Calculations on the tungsten-vacancy pair (WIn–VGa) in monoclinic Ga1 In1 O4 Zn1 in P2/m, No. 10 (Ga and Zn ordered in rows, charge -1, spin 1/2, on the In site with 6 O at a mean 2.19 Å, about C1 symmetry, nucleus: O with 1 W at 2.00 Å, 1 Ga at 2.09 Å and 2 In at 2.27 to 2.31 Å, 2.0 Å from the atom with the most spin) with DD-PBE0 on HSE06 geometries (remark: sensitive to the k-mesh) yield an isotropic ¹⁷O hyperfine coupling a of -0.11 MHz, an axial ¹⁷O hyperfine coupling b (A∥ = a + 2b) of -5.82 MHz and a net spin on the atom (in its Voronoi cell) of 0.045 electrons.

With DD-PBE0 on HSE06 geometries, we obtain for a vanadium-on-lanthanum substitution in hexagonal La2O3 (charge 0, spin 1, about C3v symmetry, nucleus: O with 5 La at 2.43 to 2.80 Å, 3.46 Å from the atom with the most spin, mean of 3 alike) an isotropic ¹⁷O hyperfine coupling a of -0.50 MHz, an axial ¹⁷O hyperfine coupling b (A∥ = a + 2b) of -0.32 MHz, a quadrupole coupling eQVzz/h of ¹⁷O of 1.21 MHz and a net spin on the atom (in its Voronoi cell) of 0.002 electrons.

With PBEsol on HSE06 geometries, we obtain for the aluminum-vacancy pair (AlY–VO) in cubic Y2O3 in Ia-3, No. 206 (charge -1, spin 1/2, on the Y site with 6 O at a mean 2.28 Å, about C1 symmetry, nucleus: O with 4 Y at 2.24 to 2.34 Å, 6.18 Å from the atom with the most spin) an isotropic ¹⁷O hyperfine coupling a of -8.66 MHz, an axial ¹⁷O hyperfine coupling b (A∥ = a + 2b) of -1.17 MHz, a quadrupole coupling eQVzz/h of ¹⁷O of -0.62 MHz and a net spin on the atom (in its Voronoi cell) of 0.010 electrons.

With PBEsol on HSE06 geometries, we obtain for the tin-zirconium pair (SnHf–ZrHf) in baddeleyite-type HfO2 (charge -1, spin 1/2, about C1 symmetry, nucleus: O with 3 Hf at 2.11 to 2.20 Å and 1 Sn at 2.36 Å, 2.36 Å from the atom with the most spin) (remark: this charge is never the stable one) an isotropic ¹⁷O hyperfine coupling a of -40.6 MHz, an axial ¹⁷O hyperfine coupling b (A∥ = a + 2b) of -6.61 MHz, a quadrupole coupling eQVzz/h of ¹⁷O of -0.92 MHz and a net spin on the atom (in its Voronoi cell) of 0.059 electrons.

Calculations on an iridium-on-silicon substitution (IrSi) in quartz (SiO2) in P3_221, No. 154 (charge -1, spin 1, about C2 symmetry, nucleus: O with 2 Si at 1.59 to 1.61 Å, 4.35 Å from the atom with the most spin, mean of 2 alike) with DD-PBE0 on HSE06 geometries yield an isotropic ¹⁷O hyperfine coupling a of -0.40 MHz, an axial ¹⁷O hyperfine coupling b (A∥ = a + 2b) of -0.15 MHz, a quadrupole coupling eQVzz/h of ¹⁷O of -5.37 MHz and a net spin on the atom (in its Voronoi cell) of 0.001 electrons.

Calculations on the hafnium-oxygen pair (Hf_Ga–O_i) in β-Ga2O3 in C2/m, No. 12 (charge 0, spin 1/2, on the Ga site with 6 O at a mean 2.00 Å, about C1 symmetry, nucleus: O with 1 Ga at 2.00 Å, 2 O at 2.05 to 2.20 Å and 1 Hf at 2.08 Å, part of the defect and with the most spin) with HSE06 (remark: this charge is never the stable one) yield an isotropic ¹⁷O hyperfine coupling a of -37.0 MHz, an axial ¹⁷O hyperfine coupling b (A∥ = a + 2b) of -107 MHz, a quadrupole coupling eQVzz/h of ¹⁷O of -8.82 MHz, a field-gradient asymmetry η of 0.38, a net spin on the atom (in its Voronoi cell) of 0.633 electrons and a net s spin on the atom (in its PAW sphere) of 0.009 electrons.

With HSE06, we obtain for a molybdenum-on-zirconium substitution (MoZr) in monoclinic ZrO2 in P2_1/c, No. 14 (charge -1, spin 3/2, about C1 symmetry, nucleus: O with 3 Zr at 2.13 to 2.26 Å and 1 Mo at 2.22 Å, 2.22 Å from the atom with the most spin) an isotropic ¹⁷O hyperfine coupling a of -3.53 MHz, an axial ¹⁷O hyperfine coupling b (A∥ = a + 2b) of 1.34 MHz, a quadrupole coupling eQVzz/h of ¹⁷O of -0.82 MHz, a field-gradient asymmetry η of 0.51, a net spin on the atom (in its Voronoi cell) of 0.061 electrons and a net s spin on the atom (in its PAW sphere) of 0.001 electrons.

With DD-PBE0 on HSE06 geometries, we obtain for a platinum-on-titanium substitution (PtTi) in tetragonal SrTiO3 (charge +1, spin 1/2, about C1 symmetry, nucleus: O with 2 Ti at 1.88 to 2.04 Å and 2 Sr at 2.66 to 2.68 Å, 4.24 Å from the atom with the most spin) (remark: some of the distortion may be the host's own) an isotropic ¹⁷O hyperfine coupling a of -1.91 MHz, an axial ¹⁷O hyperfine coupling b (A∥ = a + 2b) of -3.29 MHz, a quadrupole coupling eQVzz/h of ¹⁷O of -1.01 MHz and a net spin on the atom (in its Voronoi cell) of 0.019 electrons.

With r2SCAN on HSE06 geometries, we obtain for the oxygen-scandium pair (OC–ScSi) in 4H-SiC (4H polytype, charge 0, spin 1/2, on the hexagonal site of C and the quasi-cubic site of Si, about C1 symmetry, nucleus: O with 2 Si at 1.73 Å and 1 Sc at 2.05 Å, part of the defect, 2.54 Å from the atom with the most spin) (remark: in a test radical the isotropic part was over 25% off the all-electron value) an isotropic ¹⁷O hyperfine coupling a of -110 MHz and an axial ¹⁷O hyperfine coupling b (A∥ = a + 2b) of -11.5 MHz.

Calculations on the sodium-vacancy pair (NaMg–VMg) in Mg1 O1 (charge +1, spin 2, about C2v symmetry, nucleus: O with 6 Mg at 2.06 to 2.14 Å, 5.83 Å from the atom with the most spin, mean of 2 alike) with HSE06 yield an isotropic ¹⁷O hyperfine coupling a of -0.52 MHz, an axial ¹⁷O hyperfine coupling b (A∥ = a + 2b) of -1.51 MHz, a quadrupole coupling eQVzz/h of ¹⁷O of -0.76 MHz, a field-gradient asymmetry η of 0.51, a net spin on the atom (in its Voronoi cell) of 0.033 electrons and a net s spin on the atom (in its PAW sphere) of 0.001 electrons.

With DD-PBE0 on HSE06 geometries, we obtain for interstitial iridium (Ir_i) in α-Al2O3 in R-3c, No. 167 (charge 0, spin 1/2, about C1 symmetry, nucleus: O with 4 Al at 1.91 to 2.04 Å and 1 Ir at 2.36 Å, 2.36 Å from the atom with the most spin) (remark: this charge is never the stable one) an isotropic ¹⁷O hyperfine coupling a of -69.5 MHz, an axial ¹⁷O hyperfine coupling b (A∥ = a + 2b) of -9.74 MHz, a quadrupole coupling eQVzz/h of ¹⁷O of 2.11 MHz and a net spin on the atom (in its Voronoi cell) of 0.068 electrons.

With r2SCAN on HSE06 geometries, we obtain for the fluorine-titanium pair (FO–TiHf) in hafnon (HfSiO4) (charge 0, spin 1/2, about Cs symmetry, nucleus: O with 1 Si at 1.63 Å, 1 Ti at 2.20 Å and 1 Hf at 2.21 Å, 2.2 Å from the atom with the most spin) (remark: in a test radical the isotropic part was over 25% off the all-electron value) an isotropic ¹⁷O hyperfine coupling a of 1.92 MHz and an axial ¹⁷O hyperfine coupling b (A∥ = a + 2b) of -0.79 MHz.

With r2SCAN on HSE06 geometries, we obtain for a manganese-on-titanium substitution (MnTi) in anatase TiO2 (charge +1, spin 2, about Cs symmetry, nucleus: O with 1 Mn at 1.88 Å and 2 Ti at 1.95 to 2.02 Å, 1.88 Å from the atom with the most spin, mean of 2 alike) (remark: a lower, rearranged state exists; a state with opposed spins is lower; the ground state is unsure; in a test radical the isotropic part was over 25% off the all-electron value) an isotropic ¹⁷O hyperfine coupling a of -5.29 MHz and an axial ¹⁷O hyperfine coupling b (A∥ = a + 2b) of -4.15 MHz.

With PBEsol on HSE06 geometries, we obtain for Mg on Hf's site next to Ta on Hf's site in HfZrO4 in Pc (polar orthorhombic phase, Hf and Zr in alternate (001) planes, charge -2, spin 1/2, about C1 symmetry, nucleus: O with 1 Ta at 2.05 Å, 1 Zr at 2.13 Å and 1 Hf at 2.16 Å, 2.05 Å from the atom with the most spin) an isotropic ¹⁷O hyperfine coupling a of 4.11 MHz, an axial ¹⁷O hyperfine coupling b (A∥ = a + 2b) of -2.43 MHz, a quadrupole coupling eQVzz/h of ¹⁷O of 2.21 MHz and a net spin on the atom (in its Voronoi cell) of 0.035 electrons.

With HSE06, we obtain for the silver-fluorine pair (AgZn–FO) in O1 Zn1 (charge +1, spin 1/2, about Cs symmetry, nucleus: O with 3 Zn at 1.94 to 1.99 Å and 1 Ag at 2.05 Å, 2.05 Å from the atom with the most spin, mean of 2 alike) an isotropic ¹⁷O hyperfine coupling a of -19.3 MHz, an axial ¹⁷O hyperfine coupling b (A∥ = a + 2b) of -23.3 MHz, a quadrupole coupling eQVzz/h of ¹⁷O of -2.06 MHz, a field-gradient asymmetry η of 0.38, a net spin on the atom (in its Voronoi cell) of 0.137 electrons and a net s spin on the atom (in its PAW sphere) of 0.003 electrons.

With HSE06, we obtain for the gallium-zinc pair (GaIn–ZnIn) in bixbyite In2O3 in Ia-3, No. 206 (charge 0, spin 1/2, on the In site with 6 O at a mean 2.18 Å and the In site with 6 O at a mean 2.19 Å, about C1 symmetry, nucleus: O with 1 Ga at 1.97 Å and 2 In at 2.20 to 2.23 Å, 2.74 Å from the atom with the most spin) (remark: a lower, rearranged state exists) an isotropic ¹⁷O hyperfine coupling a of -8.01 MHz, an axial ¹⁷O hyperfine coupling b (A∥ = a + 2b) of -9.27 MHz, a quadrupole coupling eQVzz/h of ¹⁷O of -2.55 MHz, a field-gradient asymmetry η of 0.80, a net spin on the atom (in its Voronoi cell) of 0.052 electrons and a net s spin on the atom (in its PAW sphere) of 0.001 electrons.

Calculations on the phosphorus-phosphorus pair (PSi–PSi) in sinoite (Si2N2O) (charge +1, spin 1/2, about C1 symmetry, nucleus: O with 1 P at 1.50 Å, 2.22 Å from the atom with the most spin) with PBEsol on HSE06 geometries (remark: this charge is never the stable one) yield an isotropic ¹⁷O hyperfine coupling a of -213 MHz, an axial ¹⁷O hyperfine coupling b (A∥ = a + 2b) of -23.8 MHz, a quadrupole coupling eQVzz/h of ¹⁷O of -4.61 MHz and a net spin on the atom (in its Voronoi cell) of 0.172 electrons.

Calculations on a gallium-on-germanium substitution (GaGe) in rutile GeO2 (charge 0, spin 1/2, about Cs symmetry, nucleus: O with 3 Ge at 1.87 to 1.93 Å, 2.6 Å from the atom with the most spin, mean of 2 alike) with DD-PBE0 on HSE06 geometries yield an isotropic ¹⁷O hyperfine coupling a of -2.34 MHz, an axial ¹⁷O hyperfine coupling b (A∥ = a + 2b) of -5.01 MHz, a quadrupole coupling eQVzz/h of ¹⁷O of 7.50 MHz and a net spin on the atom (in its Voronoi cell) of 0.024 electrons.

With r2SCAN on HSE06 geometries, we obtain for La on Zr's site next to interstitial H in ZrSiO4 in I41/amd (charge +2, spin 1, about C1 symmetry, nucleus: O with 1 Si at 1.64 Å and 1 Zr at 2.09 Å, 6.8 Å from the atom with the most spin) (remark: the defect's images may have set the spin's place; in a test radical the isotropic part was over 25% off the all-electron value) an isotropic ¹⁷O hyperfine coupling a of -42.7 MHz and an axial ¹⁷O hyperfine coupling b (A∥ = a + 2b) of -38.7 MHz.